DFT results

DFT (r2SCAN) predicts that InZr2Y (space group P4/mmm) has a Fermi-level DOS projected onto Y 4d orbitals (per eV per Y atom) of 0.73, a Fermi-level DOS projected onto Zr 4d orbitals (per eV per Zr atom) of 1.16, a Fermi-level DOS projected onto In 5s orbitals (per eV per In atom) of 0.005 and a Fermi-level DOS projected onto In 5p orbitals (per eV per In atom) of 0.14.

DFT (r2SCAN) gives Zn5HfSc4 (space group P4/mmm) a N(E_F) including spin-orbit coupling of 0.72 per eV per atom and a cohesive energy per atom with spin-orbit coupling (SOC) of 3.31 eV atom⁻¹.

hybrid DFT (HSE06) gives MoMnRb2N4 (space group C2) a calculated E_g^dir of 0.95 eV.

r2SCAN+rVV10 gives ZrTiS4 (space group P2/m) an elastic constant C46 of -3.1 GPa.

r2SCAN+rVV10 predicts that InYbCs2I6 (space group Fm-3m) has a η_Q(I) of 0.02, a magnitude of the I quadrupole coupling constant of 405 MHz and a highest pure quadrupole resonance frequency of iodine of 122 MHz.

DFT (r2SCAN) gives NiCo (space group P4/nmm) an average volume per atom of 11 Å³ per atom.

DFT (r2SCAN) gives Ba2Ni4CuSi4 (space group C2/m) a bulk modulus B_0 of 74 GPa.

DFT (r2SCAN) gives Ac3YCs4O8 (space group R-3m) a m_e* of 0.57 m₀.

DFT (r2SCAN) predicts that Zn6AuAg2 (space group C2/c) has a calculated energy gap of 0.0 eV.

DFT (r2SCAN) predicts that LaAuO3 (space group P21/m) has a calculated E_g^dir of 2.18 eV and a calculated band-gap energy (incl. SOC) of 2.05 eV.

r2SCAN+rVV10 predicts that C5H5BrN2 (space group P21/c) has an energy above the convex hull of 279 meV per atom, a cohesive energy of the solid of 4.76 eV atom⁻¹ and a ρ of 2.04 g cm⁻³.

DFT (r2SCAN) gives CuMg2Ca2 (space group Cmc21) a lightness in the CIE L*a*b* color space of 90, a CIE 1976 a* coordinate of -3, a b* of 7 and a metric chroma C*_ab of 7.